First-principles data

r2SCAN+rVV10 predicts that a surface O atom (bonded to 2 Ga, and to Ti of the adsorbate; 1.6 Å below the adsorbate-free surface's top heavy atom) beside the adsorbed product of the step O-H* + Ti(NMe2)4 → O-Ti(NMe2)3* + HNMe2 on hydroxylated β-Ga2O3(010) at a terminal OH coverage of 5.8 nm⁻² and a bridging OH coverage of 5.8 nm⁻² (coverage 0.73 × 10¹⁴ cm⁻²) (remark: the product may have lower forms) has a shortest O–Ga bond length of 1.83 Å, an O-Ga bond length (max) of 1.95 Å and a d(O–Ti_ads) of 2.08 Å.

PBEsol ΔSCF on r2SCAN+rVV10 geometries gives a surface Ti atom (bonded to 5 O, and to Cl of the adsorbate; 0.8 Å below the adsorbate-free surface's top heavy atom; one of 2 alike) beside reacted SiCl4 (split into Cl3Si (on O and Ti) and Cl (on Ti)) on TiO2(101) (anatase, clean surface) (coverage 0.86 × 10¹⁴ cm⁻²) (remark: its lab check passed, but had no case like this; its calibration, in a metal, may not carry over; other products may be lower; less sure for a transition metal in a compound) a BE(Ti 2p3/2) relative to E_vac of the surface prior to adsorption (single-line experimental calibration) of 462.81 eV.

HSE06-D3(BJ)//r2SCAN+rVV10 gives the reaction Zn(C2H5)2(g) → ZnC2H5* + C2H5* (dissociative adsorption; ZnC2H5 goes to the P atom and C2H5 to the In atom) at two bonded surface atoms (bare In and bare P) on clean InP(110) (1.47 nm² cell) (remark: its k-points omit Γ, so the gap may be too wide) a calculated HOMO–LUMO gap of the thin slab before reaction (including surface states) of 2.37 eV, an energy of the slab's highest occupied state with respect to vacuum prior to reaction of -5.83 eV, a lowest unoccupied orbital energy of the unreacted slab on the vacuum scale of -3.46 eV, a calculated transition-state bandgap of the thin slab with surface states included of 2.37 eV and a calculated thin-slab band gap including surface states with the products adsorbed of 2.41 eV.

RPBE//rev-vdW-DF2 gives the reaction Mo(PF3)6(g) + 12 NH3(g) → Mo(s) + 6 N2(g) + 6 PH3(g) + 18 HF(g) (remark: this method missed its lab check, putting depositions too far uphill) a Gibbs free energy of reaction at 300 °C and 1 bar partial pressure of each gas of 0.43 eV.

DFT-PBEsol gives HfO2 in the antipolar orthorhombic phase, space group Pbca (No. 61) (coherent with the (101) plane of the polar phase at +3% biaxial strain, in its own most stable orientation) (remark: not checked against measurements) a pseudocubic lattice parameter, shortest axis of 5.085 Å, an intermediate pseudocubic lattice constant of 5.132 Å and a largest pseudocubic lattice parameter of 5.168 Å.

hybrid DFT (HSE06) predicts that N on Ge's site next to a vacancy of Ge in diamond-cubic Ge (Fd-3m) (at the measured lattice, charge -2, spin 1/2, about Cs symmetry, nucleus: Ge with 4 Ge at 2.45 to 2.49 Å, 4.33 Å from the atom with the most spin, mean of 2 alike) (remark: probably depends on the cell's size; sensitive to the k-mesh; the isotropic part lacks core polarization) has an isotropic ⁷³Ge hyperfine constant of -10.5 MHz and an anisotropic ⁷³Ge hyperfine coupling constant b (A∥ = a + 2b) of -2.11 MHz.

RPBE//r2SCAN+rVV10 gives the reaction O-SnI3* + H2O → O-SnI2(OH)* + HI (co-reactant's ligand exchange; following O-H* + SnI4 → O-SnI3* + HI; the grafted Sn is bonded to one O and one OH of the surface) on hydroxylated bixbyite In2O3(111) with 3.4×10¹⁴ cm⁻² bridging OH groups (in-plane supercell area 1.78 nm²) (remark: not checked against measurements) an energy of adsorption before reaction, with negative values for bound states of -0.43 eV, an energy of reaction between isolated reactants and isolated products of 0.70 eV, a ΔE_rxn from the separated reactants to the adsorbed products, prior to desorption of 0.77 eV and an energy needed to release the adsorbed product into the gas phase of -0.07 eV.

DFT (r2SCAN) predicts that host O atom near the interface of a-Al2O3 on a-In3GaZn2O8 (2.0 Å into the amorphous Al2O3 from interface 1, total charge +1, reaction: O-H → H on another O, sought towards the channel's middle) (remark: one path at one site in one model; not checked against measurements) has a forward activation energy of 1.10 eV, a reverse barrier of 1.43 eV and a ΔE = E_final − E_initial of -0.32 eV.

ωB97M-V//ωB97X-D3(BJ) gives the gas-phase dissociative ionization e⁻ + Hf(NMe2)3(OMe) → Hf(NMe2)2(OMe) + NMe2⁺ (rearranged) + 2 e⁻ (remark: not checked against measurements) a thermochemical onset at 0 K of 9.85 eV.

DFT (r2SCAN) predicts that an In atom (bonded to 5 O at 2.06 to 2.26 Å) in amorphous 4:1:1 indium-gallium-zinc oxide (quenched structure 5, no defects) (remark: such values missed their lab check, which had only other elements; a learned potential made the glass) has a QCC C_Q for In-115 of 155 MHz and a η (EFG) of 0.61.

harmonic transition-state theory on optB88-vdW//rev-vdW-DF2 gives the reaction Ru(CH2CHCHCH2)(PhEt)* → Ru(CH2CHCHCH)(PhEt)* + H* on Ru(0001) precovered with 7.5 NH per nm² (1.59 nm² cell, PhEt: ethylbenzene) (remark: the same calculation in rev-vdW-DF2 missed its lab check on clean surfaces' barriers; an adsorbate's ring lies on the surface, and has nearly left its metal; the layer has a lower arrangement that the search missed; the barrier may be far too high, as the path may not begin at the reactant's lowest pose; may be too fast, as any rise to the separated fragments isn't counted) a log₁₀ of the forward rate constant k_f (s⁻¹) at 200 °C of 2.5, a log₁₀ of the forward rate constant k_f (s⁻¹) at 300 °C of 4.5 and a log₁₀ of the forward rate constant k_f (s⁻¹) at 400 °C of 5.9.

hybrid DFT (HSE06) predicts that C on O's site with added H near the interface of amorphous HfO2 on amorphous InGaZnO4 (1.0 Å into the amorphous InGaZnO4 from interface 2) (remark: one site in one model; includes a wider rearrangement of the stack; the passivant doesn't stay bonded at the defect; an unsure charge correction; not checked against measurements) has a reaction energy for defect passivation using H2 molecules as source or sink of atoms, Fermi level at the middle of the amorphous InGaZnO4 band gap (exothermic negative) of -1.37 eV.